Simulation summary

WMoSi6C8 (space group Amm2)
functional: GAM
remark: doubtful: the cells may be in different spin or electronic states, so their differences needn't come from the stated change
average DOS within approximately ±0.4 eV of the Fermi level: 0.510 states/eV per atom
E_mix (ref. MoSi3C4 and WSi3C4, both Fmm2): 19.62 meV atom⁻¹

RuCl2Br (space group Cc), neutral V_Ru, simulation box of 32 atoms
functional: r²SCAN
average DOS within approximately ±0.4 eV of the Fermi level: 0.720 states/eV per atom